Task: estimate the DFT (PBE) result for Co4Ni (R-3m).
Answer: anisotropy field μ0H_A (PBE) 0.6 T, hardness parameter κ calculated with PBE 0.44, upper bound on the energy product (PBE) 490 kJ/m³ and magnetization μ_0M (PBE) 1.61 T

Task: estimate the DFT (PBE) result for rhombohedral BaLaFe₇ (R3̄m).
Answer: anisotropy field μ0H_A (PBE) -1.2 T, hardness parameter κ calculated with PBE 0.00, upper bound on the energy product (PBE) 0 kJ/m³ and magnetization μ_0M (PBE) 1.22 T

Q: What does DFT (PBE) give for trigonal TaMnSb₂ (P3̄m1)?
A: The anisotropy field μ0H_A (PBE) is -28.5 T, the hardness parameter κ calculated with PBE is 0.00, the upper bound on the energy product (PBE) is 0 kJ/m³ and the magnetization μ_0M (PBE) is 0.48 T.